We ran WC on Ta4SnC2P [P-6m2] (remark: doubtful: it includes the strain energy of another functional's geometry) and found that its formation energy per atom is -0.66 eV per atom. We ran r²SCAN+rVV10+SOC on Zn5SSe3Te [R3m, no. 160] (remark: doubtful: it includes the strain energy of another functional's geometry) and found that its formation energy per atom is -0.77 eV per atom. We ran PET-OMat-S (machine-learned potential) on Fe3Ni [Immm] and found that its formation energy per atom is 0.03 eV per atom. We ran OFR2 on BaCaAu2 [P4/mmm, no. 123] (remark: doubtful: it includes the strain energy of another functional's geometry) and found that its formation energy per atom is -0.71 eV per atom. When TiTa2Mo6 [P-31m, no. 162] is calculated with TM, the formation energy per atom is -0.11 eV per atom. We ran SG4 on NiAs-type NbS (remark: doubtful: it includes the strain energy of another functional's geometry) and found that its formation energy per atom is -1.09 eV per atom. We ran r²SCAN+D3(BJ)-ATM on BaPt4In6 [I-42m, no. 121] (remark: doubtful: it includes the strain energy of another functional's geometry) and found that its formation energy per atom is -0.68 eV per atom. When ZrTiNi2Ge2 [R3m, no. 160] is calculated with MACE-MPA-0 (machine-learned potential), the formation energy per atom is -0.68 eV per atom. We ran r2SCAN on Ca2Mn3FeC4 [C2, no. 5] (remark: doubtful: it includes the strain energy of another functional's geometry) and found that its formation energy per atom is -0.10 eV per atom. When RhCoAl2 [Fm-3m] is calculated with WC (remark: doubtful: it includes the strain energy of another functional's geometry), the formation energy per atom is -0.82 eV per atom. We ran r2SCAN on V7W2Mo2 [C2/m, no. 12] and found that its formation energy per atom is -0.08 eV per atom. We ran PET-MAD-S 1.6 (machine-learned potential) on LiCuGa2Se4 [I-42m] and found that its formation energy per atom is -0.80 eV per atom.